DFT results

Ge3 Si1 [Cmcm], neutral Cuᵢ, supercell size: 32 atoms, chemical potential limit: Ge-rich; HSE06 (remark: doubtful: it includes the strain energy of another functional's geometry); ΔEf 1.96 eV
Al1 As1 Ge1 Sr2 [P1̄], neutral Ge_Al, 30-atom cell, μi = μi(pure element); r2SCAN; ΔEf 0.62 eV